Simulation summary

Task: estimate the PBEsol+U+SOC result for MnCdAl4O8 (space group F-43m) (remark: doubtful: it includes the strain energy of another functional's geometry).
Answer: enthalpy of mixing ΔH$_{mix}$ from the Fd$\bar{3}$m end members CdAl$_2$O$_4$ and MnAl$_2$O$_4$ 4.571 meV/atom